Simulation summary

- Mo2 O9 Sb1 Y1 (No. 15), Sb-on-Y antisite defect (Sb_{Y}), crystallographic site 4e, x/a = 0, y/b = 0.67, z/c = 0.25: DD-RSH-CAM ε(0/−1) − E_v 4.23 eV, E_c − ε(0/−1) 1.23 eV
- ordered CdTe0.75Se0.25 (No. 215), substitutional F impurity at the Te site (F_{Te}): HSE06 hybrid DFT ε(+1/0) − E_v 1.43 eV, E_c − ε(+1/0) 0.01 eV
- Ac2 Bi1 Rb3 S6 (No. 12), Bi-on-Ac antisite defect (Bi_{Ac}): DD-RSH-CAM ε(0/−4) − E_v 3.27 eV, E_c − ε(0/−4) 1.07 eV
- cuspidine (Ca4Si2O7F2), substitutional Mn impurity at the Ca site (Mn_{Ca}), crystallographic site 4e, x/a = 0.03, y/b = 0.08, z/c = 0.32: DD-RSH-CAM (remark: further charges may be stable) ε(+3/+1) − E_v 0.81 eV, E_c − ε(+3/+1) 8.11 eV, ε(+1/0) − E_v 2.90 eV, E_c − ε(+1/0) 6.01 eV
- chalcopyrite MgSiP2 (I-42d), P on Si's site: HSE06 hybrid DFT (remark: further charges may be stable) ε(+1/0) − E_v 1.95 eV, E_c − ε(+1/0) 0.05 eV
- Ru2Si3 (Pbcn), In on Si's site, site 8d at 0.13 0.4 0.4: r²SCAN with HSE06 band edges ε(0/−1) − E_v 0.00 eV, E_c − ε(0/−1) 1.09 eV
- bismuth scandium oxide (No. 15), H interstitial (H_{i}): r²SCAN with HSE06 band edges ε(+1/−1) − E_v 3.12 eV, E_c − ε(+1/−1) 0.77 eV
- Ba2 Ga6 O11 (No. 58), H interstitial (H_{i}): r²SCAN with HSE06 band edges ε(+1/−1) − E_v 3.47 eV, E_c − ε(+1/−1) 1.07 eV
- alpha-quartz SiO2 (P3221), C on O's site next to Hf on Si's site: PBE0 (remark: C_O–Hf_Si(-1) has rearranged away from the named sites; C_O–Hf_Si(-2) has rearranged away from the named sites) ε(−1/−2) − E_v 5.34 eV
- Ag2 S1 Sn1 Te2 (No. 36), substitutional F impurity at the Te site (F_{Te}): r²SCAN+rVV10 with HSE06 band edges ε(+1/−1) − E_v 0.26 eV, E_c − ε(+1/−1) 0.33 eV
- ordered AgAlSe0.5S1.5 (No. 5), Se vacancy (V_{Se}): HSE06 hybrid DFT ε(+2/0) − E_v 1.13 eV, E_c − ε(+2/0) 1.78 eV, ε(0/−1) − E_v 2.32 eV, E_c − ε(0/−1) 0.60 eV, ε(−1/−2) − E_v 2.91 eV, E_c − ε(−1/−2) 0.00 eV
- Cu1 Lu1 S3 Sr1 (No. 63), substitutional La impurity at the Sr site (La_{Sr}): r²SCAN with HSE06 band edges ε(+1/0) − E_v 2.23 eV, E_c − ε(+1/0) 0.04 eV
- monoclinic HfO2 (P21/c), interstitial Ar: HSE06 hybrid DFT ε(+2/0) − E_v 1.60 eV, E_c − ε(+2/0) 4.12 eV, ε(0/−1) − E_v 5.42 eV, E_c − ε(0/−1) 0.29 eV
- tetragonal rutile tin(IV) oxide, vacancy–vacancy defect pair (V_{O}–V_{O}): HSE06 hybrid DFT (remark: v_O–v_O(+4) may not be converged) ε(+4/+2) − E_v 1.15 eV, E_c − ε(+4/+2) 1.69 eV
- YB3O6 (Ibam), F on O's site, site 8j at 0.07 0.16 0: r²SCAN with HSE06 band edges ε(+1/−1) − E_v 4.57 eV, E_c − ε(+1/−1) 2.36 eV
- hexagonal gallium mononitride, Ca–As defect pair (Ca_{Ga}–As_{N}): HSE06 hybrid DFT (remark: As_N–Ca_Ga(+4) can rearrange into a lower defect; As_N–Ca_Ga(+4) may not be converged; As_N–Ca_Ga can rearrange into a lower defect; the host may rearrange around As_N–Ca_Ga(+4)) ε(+4/+3) − E_v 0.17 eV, E_c − ε(+4/+3) 3.03 eV
- Cu2CdGeTe2Se2 (Fmm2), Mg on Cu's site: HSE06 hybrid DFT ε(+1/0) − E_v 0.59 eV, E_c − ε(+1/0) 0.02 eV
- Li7 O6 Ta1 (No. 146), substitutional W impurity at the Ta site (W_{Ta}): HSE06 hybrid DFT ε(+1/0) − E_v 3.74 eV, E_c − ε(+1/0) 2.36 eV, ε(0/−1) − E_v 4.67 eV, E_c − ε(0/−1) 1.42 eV, ε(−1/−2) − E_v 5.79 eV, E_c − ε(−1/−2) 0.31 eV
- S3 Si1 Tl2 (No. 2), substitutional P impurity at the Si site (P_{Si}): HSE06 hybrid DFT ε(+1/−1) − E_v 1.56 eV, E_c − ε(+1/−1) 1.08 eV
- θ-aluminum(III) oxide (No. 12), substitutional N impurity at the O site (N_{O}): r2SCAN meta-GGA ε(+3/+2) − E_v -0.63 eV, ε(+2/+1) − E_v -0.34 eV, ε(+1/0) − E_v 0.27 eV, ε(0/−1) − E_v 1.90 eV
- calcium scandium oxide (No. 227), substitutional Li impurity at the Ca site (Li_{Ca}): r²SCAN with HSE06 band edges ε(0/−1) − E_v 1.05 eV, E_c − ε(0/−1) 4.52 eV
- BaYCuSe3 (Cmcm), La on Ba's site: DD-RSH-CAM (remark: further charges may be stable) ε(+1/0) − E_v 2.13 eV, E_c − ε(+1/0) 0.04 eV
- Ba2MgB6O12 (R-3), B vacancy: HSE06 hybrid DFT ε(−2/−3) − E_v 4.93 eV, E_c − ε(−2/−3) 2.26 eV
- N2 Sr1 Ti1 (No. 129), substitutional Cr impurity at the Ti site (Cr_{Ti}): HSE06 hybrid DFT (remark: further charges may be stable) ε(+1/0) − E_v 1.43 eV, E_c − ε(+1/0) 0.53 eV